Calculated properties

PBEsol gives TaNb2Mn3 [I4/mmm] (I4/mmm site ordering, fraction of unlike pairs = 67%) a density of states within about 0.4 eV of the Fermi level of 0.458 states/eV per atom and an energy relative to the P4/mmm order of 0.348 meV/atom.

r2SCAN gives Mo2RhNi8 [C2/m] a density of states within about 0.4 eV of the Fermi level of 1.013 states/eV per atom.